DFT results

Q: What does DFT-r2SCAN give for an O atom (bonded to 1 In and 3 Ga; 2.67 Å from the defect) at an O vacancy holding one H (charge -1; as H on metal; the missing O was bonded to 1 In and 2 Ga; nearest metals Ga at 1.9 Å, In at 2.0 Å, Ga at 2.4 Å, Ga at 3.4 Å and Ga at 3.6 Å) in amorphous oxide of In and Ga in the atomic ratio 1:5 (remark: not checked against measurements; a learned potential made the glass; metals trap two of the electrons, and in HSE06 such forms are almost never as stable as charge +1; without the cell's charged background, about 0.2 eV higher per unit of positive charge; with the core hole its sign may differ)?
A: The initial-state oxygen 1s core-electron binding energy minus its mean value in the film without defects is -0.12 eV and the ΔEB(O 1s, initial state) with respect to the same site in the defect-free cell is -0.13 eV.

Q: What does DFT-r2SCAN give for cerium-doped SnO2 (space group P42/mnm) with 6.25% of the tin substituted (1.7×10²¹ dopant atoms/cm³) (neutral dopants in a periodic supercell, undoped r2SCAN lattice parameters, without SOC) (remark: the same calculation in HSE06 missed its lab check)?
A: The computed bandgap shift upon doping, measured between the host-like band edges is 0.387 eV.

Task: estimate the DFT-PBEsol result for Ag at the Σ17 (530)[001] symmetric tilt grain boundary in bcc Mo (one solute atom per 0.87 nm²) (remark: the same calculation in r2SCAN missed its lab check).
Answer: E_seg at the most favorable segregation site, relative to a substitutional site in bulk Mo (negative if bound) -0.83 eV

Task: estimate the r2SCAN + T-matrix and Boltzmann transport result for an interstitial oxygen atom in zinc-blende boron nitride (q = -2, no scattering by free electrons or holes) (remark: this method missed its lab check on dopants that give free carriers; the defect's scattering is probably a little low).
Answer: κL at 300 K with 1 × 10¹⁷ defects/cm³ 811 W/(m·K), κ_lat(300 K) at a defect concentration of 1×10¹⁸ cm⁻³ 784 W/(m·K), κph (T = 300 K, n_def = 1 × 10¹⁹ cm⁻³) 618 W/(m·K), lattice thermal conductivity (LTC) with 1 × 10^20 defects/cm^3 at T = 300 K 297 W/(m·K) and lattice thermal conductivity at 300 K for a defect concentration of 1 × 10²¹ cm⁻³ 115 W/(m·K)

Task: estimate the transition-state theory on r2SCAN+rVV10 result for the reaction N-H* + MoO2Cl2 → N-MoO2Cl* + HCl at a full inhibitor layer of butanoic acid (bound by nPrCOOH + NH2* → C4H7O2* + NH3; 4.3 per nm²) on a-Si3N4 surface bearing 4.3 NH2 groups and 4.3 NH groups per nm² (surface cell area 1.16 nm², p = 10 Pa) (remark: not checked against measurements; its edge-sharing tetrahedra may be unusually reactive; one patch of a glass that a learned potential made; the slab has a lower form; with estimated vibrations).
Answer: log10(r_net / s⁻¹) per site at 250 °C, competing reactions neglected -5.1, log10(r_net / s⁻¹) per site at 400 °C, competing reactions neglected -4.1 and log10(r_net / s⁻¹) per site at 550 °C, competing reactions neglected -3.4

Q: What does DLPNO-CCSD(T)/CBS//B3LYP-D4 plus ωB97M-V/SMD solvation give for the scission of the B–O bond in the borosilicate glass model cluster BF2-OSi(OH)3 by aqueous OH⁻ (with 3 extra explicit water molecules and 1 M etchant, via an associative route other than the lowest route identified) (remark: this method missed its lab check; rough, as a constrained structure stands in for a saddle)?
A: The overall free-energy barrier ΔG‡ (25 °C, largest climb from the reactants or any earlier minimum) is 104.3 kJ mol⁻¹.

Q: What does HSE06 on r2SCAN geometries give for an O atom (bonded to 1 In and 2 Ga at 1.81 to 2.19 Å) in amorphous oxide of In and Ga in the atomic ratio 2:1 (quenched structure 1, no defects) (remark: such values missed their lab check; a learned potential made the glass; the sign means little, as η is near 1)?
A: The ¹⁷O quadrupolar coupling constant C_Q is -4.00 MHz.

Q: What does rev-vdW-DF2 give for an antiparallel bilayer of CdI2-type ZnCl2 on H-MoTe2 in AbA BaC stacking (stacking written from the bottom layer up, anion sites capitalized, lattice mismatch fully accommodated by strain) (remark: not checked against measurements; sensitive to the choice of valence shells)?
A: The vdW gap d_vdW (atomic plane to atomic plane) is 3.370 angstrom.

Task: estimate the DFT-r2SCAN result for Si dangling bond back-bonded to two N and one O near the Si4O5N2/Si(001) interface (4.1 Å into the amorphous Si4O5N2 from interface 1, total charge 0, reaction: Si-Cl + H2O → Si-OH + HCl) (remark: one path at one site in one model; an end point may not be fully relaxed; not checked against measurements).
Answer: energy of the transition state with respect to a lone neutral passivated site and a free H2O molecule 0.48 eV and EFS relative to isolated neutral passivated site + H2O(g) -0.31 eV

Task: estimate the DD-PBE0 on HSE06 geometries result for a phosphorus vacancy defect in cubic gallium monophosphide (-2 charge state, S = 1/2, symmetry close to C2) (remark: this charge is never the stable one).
Answer: total net spin on gallium atoms 0.61 electrons and total net spin on phosphorus atoms 0.39 electrons

Task: estimate the transition-state theory on ωB97M-V//r2SCAN+rVV10 result for the reaction BCl3 → BCl2* + Cl* (with further changes of bonds, opening one of the surface's Si-Ge bonds) on 2×1 reconstruction of the Si0.5Ge0.5 (100) surface terminated with one chlorine per dimerized atom (surface cell area 1.22 nm², p = 10 Pa) (remark: r2SCAN+rVV10 missed its lab check on sticking probabilities; one random arrangement of the alloy; other bonds change too).
Answer: log10 of the backward rate constant (s⁻¹) at 250 °C 6.2

Q: What does B3LYP-D4/C-PCM with no outer waters give for aqueous [MoO3(C2H4NO2)2]²⁻ (distorted octahedral, singlet, ligand bound by 2 amine N and 1 carboxyl O; ligand, in any protonation state: glycinate)?
A: The maximum harmonic vibrational wavenumber is 3545 cm-1.

Task: estimate the optB88-vdW//rev-vdW-DF2 result for a layer of Me-amd* on Cu(111) (0.9 nm² cell, Me-amd: N,N'-dimethylacetamidinate) (remark: not checked against measurements).
Answer: coverage-dependent average formation energy per adsorbate, θ = 1.1 nm⁻², relative to CH4, NH3 and H2 in the gas phase 3.61 eV, coverage-dependent average formation energy per adsorbate, θ = 2.2 nm⁻², relative to CH4, NH3 and H2 in the gas phase 3.55 eV, coverage-dependent average formation energy per adsorbate, θ = 3.3 nm⁻², relative to CH4, NH3 and H2 in the gas phase 3.70 eV and coverage-dependent average formation energy per adsorbate, θ = 4.4 nm⁻², relative to CH4, NH3 and H2 in the gas phase 4.31 eV

Task: estimate the r2SCAN + SOC result for CrB-type strontium monosilicide (r2SCAN-optimized geometry with lattice parameters c < a < b).
Answer: areal ballistic conductance for transport normal to the (001) plane 0.224 ×10¹⁵ S/m², areal ballistic conductance for transport normal to the (100) plane 0.150 ×10¹⁵ S/m², areal ballistic conductance for transport normal to the (010) plane 0.0979 ×10¹⁵ S/m², areal ballistic conductance for transport normal to the (110) plane 0.148 ×10¹⁵ S/m², areal ballistic conductance for transport normal to the (101) plane 0.201 ×10¹⁵ S/m² and areal ballistic conductance for transport normal to the (011) plane 0.215 ×10¹⁵ S/m²

Task: estimate the DFT-r2SCAN result for an O atom (bonded to 3 In; 2.83 Å from the defect) at an O vacancy holding one H (charge +1; as H on metal; the missing O was bonded to 3 In and 1 Ga; nearest metals Ga at 2.1 Å, In at 2.2 Å, In at 2.3 Å, In at 2.6 Å and Zn at 3.6 Å) in amorphous In-Ga-Zn oxide (In:Ga:Zn = 3:2:1) (remark: such values missed their lab check; a learned potential made the glass).
Answer: ¹⁷O quadrupolar coupling constant C_Q 4.38 MHz and asymmetry parameter of the nuclear quadrupole interaction 0.32

Q: What does r2SCAN+rVV10 give for AlMe3 adsorbed on bare Co(0001) (coverage 1.19 per nm², reacted: split into AlCH3 (on Co) and 2 × CH3 (on Co), 2 Al-C bonds opened) (remark: this method missed its lab check; counts from the monomer, though the vapour can be largely dimers)?
A: The energy of reactive adsorption from the gas phase, negative for exothermic adsorption is -2.39 eV.

Task: estimate the detailed balance with unit sticking on optB88-vdW//rev-vdW-DF2 result for adsorbed HCHO on Si-terminated NbSi2(10-12) (remark: the same calculation in rev-vdW-DF2 missed its lab check on binding energies; the surface itself rearranges).
Answer: log10(kd/s⁻¹) for desorption at 200 °C -2.6, log10(kd/s⁻¹) for desorption at 300 °C 0.9 and log10(kd/s⁻¹) for desorption at 400 °C 3.3

Task: estimate the DLPNO-CCSD(T)/CBS//B3LYP-D4 plus ωB97M-V/SMD solvation result for the aqueous cleavage of the B-O bond of [B(OH)3-OSiH3]⁻ (a cluster model of borosilicate glass) by water (3 further explicit waters, in pure water, dissociative path) (remark: this method missed its lab check).
Answer: Gibbs free energy of association of the separated reactants into the reactant complex at 25 °C 6.5 kJ mol⁻¹, Gibbs energy of the first transition state relative to the separated reactants (B-O breaks, 25 °C) 44.4 kJ/mol, G_rel of the intermediate (bond cleaved without replacement, T = 25 °C, isolated reactants as zero) 8.9 kJ mol⁻¹, Gibbs energy of the B–O bond-forming transition state (TS2) at 25 °C measured from the reactants at infinite separation 45.2 kJ mol⁻¹ and ΔG(separated reactants → product complex) at 25 °C 17.5 kJ mol⁻¹

Q: What does scalar-relativistic MP2 give for a single gas-phase pair of neutral Sc and Te atoms (lowest-lying state found, classical elastic scattering, repulsive part of the interaction, vs. relative kinetic energy) (remark: not checked against measurements)?
A: The transport cross section at 100 eV is 4.85 Å², the transport cross section at 300 eV is 2.90 Å², the transport cross section at 1000 eV is 1.46 Å² and the transport cross section at 3000 eV is 0.737 Å².

Q: What does RPBE give for an interstitial chlorine atom in Al2Sc in Fd-3m (remark: not checked against measurements)?
A: The ΔEf relative to the most stable Cl site (Al-rich limit set by E_f = 0 for a native defect) is 1.67 eV, the ΔEf relative to the most stable Cl site (Sc-rich limit set by E_f = 0 for a native defect) is 1.42 eV and the formation energy relative to the most stable Cl site, at the midpoint of the chemical potential range is 0.96 eV.

Task: estimate the PBE0-D3(BJ) result for gaseous TeMe(OiPr).
Answer: molecular dipole 1.58 D, HOMO energy level -5.86 eV, computed HOMO–LUMO gap 4.64 eV, E_ZPVE 352.4 kJ mol⁻¹, standard molar entropy at 298 K 400 J/(mol K) and harmonic frequency of the strongest IR band 1145 cm-1

Task: estimate the HSE06 on r2SCAN geometries result for an O atom (bonded to 1 In, 1 Ga and 1 Zn; 3.31 Å from the defect) at an O vacancy (charge 0; the missing O was bonded to 1 Ga and 3 Zn; nearest metals Ga at 1.6 Å, Zn at 1.6 Å, Zn at 1.9 Å, Zn at 2.5 Å and Zn at 3.3 Å) in amorphous In-Ga-Zn oxide (In:Ga:Zn = 1:3:6) (remark: such values missed their lab check; a learned potential made the glass).
Answer: ¹⁷O quadrupolar coupling constant C_Q 5.54 MHz

Q: What does r2SCAN+rVV10 give for untwisted (0°) bilayer InSe under in-plane interlayer translation from AbbA BccB to AbbA CaaC (layers pressed together at 1 GPa, registry given from bottom to top, anions as capital letters) (remark: this method missed its lab check)?
A: The width of a shear domain wall in the Frenkel–Kontorova model is 2.84 nm.

Q: What does r2SCAN-D4//ωB97X-D3(BJ) give for gaseous Cu(OH)2 (name: dihydroxocopper) (remark: not checked against measurements)?
A: The ionization energy without geometry relaxation is 10.32 eV and the AIE is 10.00 eV.